DFT results

orthorhombic Ca<sub>2</sub>TaTe<sub>4</sub> (space group Immm) / DFT-r2SCAN / calculated band gap 0.09 eV
SrO (space group P6222) / DD-r2SCANH with spin-orbit coupling / calculated band gap 5.35 eV; vs measured: SrO (Fm-3m): band gap = 6.0 eV
hexagonal Sc<sub>3</sub>Zr<sub>3</sub>NiSb<sub>2</sub> (space group P-62m) / DFT-PBEsol / calculated band gap 0.00 eV
monoclinic Al<sub>2</sub>MoTe<sub>4</sub> (space group C2/m) / r2SCAN+rVV10 / calculated band gap 0.00 eV
CaTh2Sc (space group Fm-3m) / DFT-r2SCAN / calculated band gap 0.00 eV
PaMnCoSi2 (space group P4/nmm) / DFT-r2SCAN / calculated band gap 0.00 eV
triclinic CrTa<sub>17</sub>N<sub>9</sub> (space group P1) / DFT-r2SCAN / calculated band gap 0.00 eV
rhombohedral BeW<sub>2</sub>N<sub>4</sub> (space group R3m) / DFT-HSE06 / calculated band gap 1.21 eV